Calculated properties

1. clean Mo(110) vs. a-Si₃N₄, σ(NH₂) = 4.3 nm⁻², σ(NH) = 4.3 nm⁻², initial uptake of Mo(CO)6 with no inhibitor, P_prec = 10 Pa: transition-state theory on rev-vdW-DF2//r2SCAN+rVV10 (no better than guessing on published processes) (remark: this method missed its lab check on sticking probabilities; first steps on ideal surfaces, not a film's selectivity; one patch of a glass that a learned potential made; the slab has a lower form; this approach missed its lab check on selectivity; uptake on Mo(110) may be too high) base-10 logarithm of the uptake rate on Mo(110) relative to Si₃N₄ at 150 °C 13.2, base-10 logarithm of the uptake rate on Mo(110) relative to Si₃N₄ at 250 °C 11.5, base-10 logarithm of the uptake rate on Mo(110) relative to Si₃N₄ at 350 °C 10.3